{"formula": "CaMg3CdO5", "sg": "Imm2", "xc": "MACE-MPA-0 (machine-learned potential)", "transverse speed of sound in a polycrystal [km/s]": 4.121, "elastic Debye temperature [K]": 604.8}
{"formula": "ordered Rb₀.₇₅Na₀.₂₅MgF₃", "sg": "Im-3m", "xc": "SevenNet-0 (machine-learned potential)", "transverse speed of sound in a polycrystal [km/s]": 3.208, "elastic Debye temperature [K]": 444.0}
{"formula": "Ir₃Te₅Se", "sg": "Cm", "xc": "PET-OMat-S (machine-learned potential)", "transverse speed of sound in a polycrystal [km/s]": 2.048, "elastic Debye temperature [K]": 236.1}
{"formula": "Co3Au", "sg": "Pm-3m", "xc": "SevenNet-0 (machine-learned potential)", "transverse speed of sound in a polycrystal [km/s]": 2.237, "elastic Debye temperature [K]": 321.0}
{"formula": "Mn2Co2Al3In", "sg": "Fmmm", "xc": "PET-OMat-S (machine-learned potential)", "transverse speed of sound in a polycrystal [km/s]": 3.054, "elastic Debye temperature [K]": 429.2}
{"formula": "Y₄O₄TeSe", "sg": "Cmmm", "xc": "DFT-PBE", "transverse speed of sound in a polycrystal [km/s]": 2.470, "elastic Debye temperature [K]": 310.2}
{"formula": "In₃Sb₃SeTe₅S₃", "sg": "Cm", "xc": "MACE-MPA-0+D3(BJ) (machine-learned potential)", "transverse speed of sound in a polycrystal [km/s]": 1.469, "elastic Debye temperature [K]": 161.6}
{"formula": "CdPbSe₂", "sg": "P4/mmm", "xc": "optB88-vdW", "transverse speed of sound in a polycrystal [km/s]": 1.870, "elastic Debye temperature [K]": 205.3}
{"formula": "Sr4Pd8As4BiSbP2", "sg": "I4mm", "xc": "MACE-MPA-0 (machine-learned potential)", "transverse speed of sound in a polycrystal [km/s]": 1.690, "elastic Debye temperature [K]": 205.2}
{"formula": "GeSc₂SeS₃", "sg": "Imm2", "xc": "PET-OMAD-S (machine-learned potential)", "transverse speed of sound in a polycrystal [km/s]": 3.179, "elastic Debye temperature [K]": 383.1}
{"formula": "ordered SnSe₁.₇₅S₀.₂₅", "sg": "R3m", "xc": "PET-MAD-S 1.6 (machine-learned potential)", "transverse speed of sound in a polycrystal [km/s]": 2.042, "elastic Debye temperature [K]": 226.4}
{"formula": "YIn₂Ga₉N₁₂", "sg": "P1", "xc": "PET-OMat-S (machine-learned potential)", "transverse speed of sound in a polycrystal [km/s]": 3.625, "elastic Debye temperature [K]": 511.6}
{"formula": "Hf₄Zr₂TiIrSi₈", "sg": "Pm", "xc": "PET-OMat-S (machine-learned potential)", "transverse speed of sound in a polycrystal [km/s]": 3.012, "elastic Debye temperature [K]": 391.6}
{"formula": "ordered Cd₂Sn₀.₅Si₀.₅O₄", "sg": "C2/m", "xc": "SevenNet-0 (machine-learned potential)", "transverse speed of sound in a polycrystal [km/s]": 2.465, "elastic Debye temperature [K]": 346.9}
{"formula": "ordered Cd₀.₇₅Zn₀.₂₅Te₀.₇₅Se₀.₂₅", "sg": "R3m", "xc": "SevenNet-0 (machine-learned potential)", "transverse speed of sound in a polycrystal [km/s]": 1.338, "elastic Debye temperature [K]": 140.2}
{"formula": "Y₃InGa₃AlN₈", "sg": "Pm", "xc": "PET-MAD-S 1.6+D3(BJ) (machine-learned potential)", "transverse speed of sound in a polycrystal [km/s]": 2.938, "elastic Debye temperature [K]": 407.7}
{"formula": "ordered Na₀.₇₅Li₀.₂₅Br₀.₇₅Cl₀.₂₅", "sg": "R3m", "xc": "DFT-PBE", "transverse speed of sound in a polycrystal [km/s]": 1.228, "elastic Debye temperature [K]": 130.6}
{"formula": "Hf₅N₅SO", "sg": "Cm", "xc": "SevenNet-l3i5 (machine-learned potential)", "transverse speed of sound in a polycrystal [km/s]": 2.435, "elastic Debye temperature [K]": 344.3}
{"formula": "Cu₂Ag₂In₃Sn", "sg": "Pmm2", "xc": "PET-OMat-S (machine-learned potential)", "transverse speed of sound in a polycrystal [km/s]": 1.416, "elastic Debye temperature [K]": 174.4}
{"formula": "ordered AuMg₀.₅Zn₀.₅Pt₄", "sg": "Cm", "xc": "PET-OMAD-S (machine-learned potential)", "transverse speed of sound in a polycrystal [km/s]": 1.708, "elastic Debye temperature [K]": 231.5}
{"formula": "ordered SrSe₀.₇₅S₀.₂₅", "sg": "Pm-3m", "xc": "PET-OMat-S+D3(BJ) (machine-learned potential)", "transverse speed of sound in a polycrystal [km/s]": 2.626, "elastic Debye temperature [K]": 280.9}
{"formula": "ZnCd3S3Se", "sg": "Amm2", "xc": "Stillinger-Weber (force field)", "transverse speed of sound in a polycrystal [km/s]": 2.824, "elastic Debye temperature [K]": 322.2}
{"formula": "FeCu₅PtNi", "sg": "Amm2", "xc": "EAM (force field)", "transverse speed of sound in a polycrystal [km/s]": 2.159, "elastic Debye temperature [K]": 317.8}
{"formula": "Cu₃Rh", "sg": "Pm-3m", "xc": "PET-MAD-S 1.6 (machine-learned potential)", "transverse speed of sound in a polycrystal [km/s]": 2.419, "elastic Debye temperature [K]": 350.8}